Calculated properties

When WRu5Si4 (P4/mmm) is calculated with rev-vdW-DF2, the formation enthalpy is -0.45 eV/atom.
When Ti5Ru4Pd (P4/mmm) is calculated with rev-vdW-DF2 (remark: doubtful: it includes the strain energy of another functional's geometry), the formation enthalpy is -0.69 eV/atom.
When Nb4GaC3 (P63/mmc) is calculated with PET-OMAD-S (machine-learned potential), the formation enthalpy is -0.64 eV/atom.
We ran PBEsol on Pd3NiGe4 (Pm) and found that its formation enthalpy is -0.46 eV/atom.
We ran r2SCAN-L on Ga3Bi2SbSe6Te3 (P31m) (remark: doubtful: it includes the strain energy of another functional's geometry) and found that its formation enthalpy is -0.32 eV/atom.
When Ti8Ir2Ga (C2/m) is calculated with r2SCAN+D3(BJ)+SOC (remark: doubtful: it includes the strain energy of another functional's geometry), the formation enthalpy is -0.53 eV/atom.
When AlSiP3 (Pnma) is calculated with r²SCAN, the formation enthalpy is -0.38 eV/atom.
We ran PET-OMat-S (machine-learned potential) on BaCu2In (R-3m) and found that its formation enthalpy is -0.15 eV/atom.